Computed values

Ge on Hf's site near the interface of monoclinic HfO2(001) on amorphous SiO2, 0.5 Å into the monoclinic HfO2 from interface 2, at a site bonded to 7 O
functional: TASK
remark: one site in one model; the same calculation in HSE06 missed its lab check
transition level above valence band of monoclinic HfO2 (0/-2): 4.01 eV